First-principles data

We ran r2SCAN on Ni₃N (space group P6₃22, #182) (+1% strain along [11̄00], no Poisson relaxation) and found that its density of states N(E) averaged over approximately EF ± 0.2 eV is 0.576 states/eV per atom, its ΔE vs. the undeformed cell is 0.946 meV atom⁻¹ and its uniaxial normal stress (compression negative) is 3.050 GPa. When Re3Co (space group P63/mmc) is calculated with rMS-RPBEl, the density of states N(E) averaged over approximately EF ± 0.2 eV is 0.906 states/eV per atom. When CuNb₈ (space group I4/mmm, #139) is calculated with r2SCAN, the density of states N(E) averaged over approximately EF ± 0.2 eV is 1.008 states/eV per atom. We ran HSE06 on TaRhCoHg (space group I-4m2) and found that its density of states N(E) averaged over approximately EF ± 0.2 eV is 0.354 states/eV per atom and its ⟨vF⟩ is 6.549 10⁵ m/s. When Al₃PdRh₂Hf₃ (space group P6̄2m, #189) ((0001) biaxial strain, ε = -1%) is calculated with LAK, the density of states N(E) averaged over approximately EF ± 0.2 eV is 0.407 states/eV per atom. When CuThPO (space group P4/nmm, #129) ((110) biaxial strain, ε = -1%) is calculated with HSE06, the density of states N(E) averaged over approximately EF ± 0.2 eV is 0.021 states/eV per atom. When AgCo₃Rh (space group R3m, #160) is calculated with r2SCAN, the density of states N(E) averaged over approximately EF ± 0.2 eV is 0.863 states/eV per atom, the spin polarization near EF is -65.53 % and the maximum site-projected spin moment is 2.075 μB. We ran PBEsol on LaFeSi2 (space group Cmcm) and found that its density of states N(E) averaged over approximately EF ± 0.2 eV is 0.573 states/eV per atom. When SrMoNO2 (space group P4/mmm) is calculated with SOGGA, the density of states N(E) averaged over approximately EF ± 0.2 eV is 0.214 states/eV per atom. When CTe2 (space group Cmce) (at 3 GPa) is calculated with LDA, the density of states N(E) averaged over approximately EF ± 0.2 eV is 0.117 states/eV per atom. We ran LDA on In₂Ag₃ (space group P3̄m1, #164) and found that its density of states N(E) averaged over approximately EF ± 0.2 eV is 0.248 states/eV per atom. We ran r2SCAN on SnSi₈C (space group R3m, #160) (at 3 GPa) (remark: doubtful) and found that its density of states N(E) averaged over approximately EF ± 0.2 eV is 0.108 states/eV per atom. When SmAu2Ge2 (space group I4/mmm) is calculated with PBEsol, the density of states N(E) averaged over approximately EF ± 0.2 eV is 2.172 states/eV per atom, the spin polarization near EF is 86.08 % and the maximum site-projected spin moment is 5.438 μB. We ran MS-PBEl on Sc₄Sb₂PSe (space group P4/mmm, #123) (keeping the Sc₄As₂PSe lattice) and found that its density of states N(E) averaged over approximately EF ± 0.2 eV is 0.238 states/eV per atom. We ran PBEsol on Ni₂Ir₇ (space group P3̄1m, #162) (keeping the Co₇Ni₂ lattice) and found that its density of states N(E) averaged over approximately EF ± 0.2 eV is 0.796 states/eV per atom, its Voigt–Reuss–Hill shear modulus is 423.9 GPa, its VRH-averaged elastic modulus E is 1120 GPa, its elastic stiffness c11 is 1770 GPa, its elastic stiffness c12 is 794.4 GPa and its elastic stiffness c13 is 628.1 GPa. We ran PBEsol on Al₅NiAgRh (space group P3m1, #156) (at 4 GPa) and found that its density of states N(E) averaged over approximately EF ± 0.2 eV is 0.223 states/eV per atom. When CuIrMoW (space group Pmm2, #25) (at 20 GPa) is calculated with rSCAN, the density of states N(E) averaged over approximately EF ± 0.2 eV is 0.608 states/eV per atom and the ⟨vF⟩ is 4.493 10⁵ m/s. When Sn₂TaS₄Se₂ (space group P3m1, #156) is calculated with HSE06+D3(BJ), the density of states N(E) averaged over approximately EF ± 0.2 eV is 0.191 states/eV per atom. When Nb₄Sc (space group C2/m, #12) is calculated with PBEsol, the density of states N(E) averaged over approximately EF ± 0.2 eV is 1.288 states/eV per atom. When PbSiC₃ (space group R3m, #160) is calculated with LDA, the density of states N(E) averaged over approximately EF ± 0.2 eV is 0.290 states/eV per atom. When Al₂Ti₆PN (space group C2/m, #12) is calculated with r2SCAN+SOC, the density of states N(E) averaged over approximately EF ± 0.2 eV is 0.633 states/eV per atom. When SnGaTi₆ (space group Pmm2, #25) is calculated with OFR2, the density of states N(E) averaged over approximately EF ± 0.2 eV is 0.925 states/eV per atom. We ran r2SCAN on Ga₃PdNi₂Mg₃ (space group P6̄, #174) and found that its density of states N(E) averaged over approximately EF ± 0.2 eV is 0.429 states/eV per atom. We ran PBEsol on TlGaRu₄Sc₂ (space group P4/mmm, #123) and found that its density of states N(E) averaged over approximately EF ± 0.2 eV is 1.211 states/eV per atom.